{"compound": "Rh2Pd13", "space_group": "P-1", "system": "(001) surface, 7.6 Å film", "method": "r2SCAN meta-GGA", "work function Φ [eV]": 4.68}
{"compound": "cubic Ag₃In₈Zn", "space_group": "No. 221", "system": "(1 1 1) facet, 3.8 Å slab", "method": "r2SCAN+D4", "work function Φ [eV]": 4.08}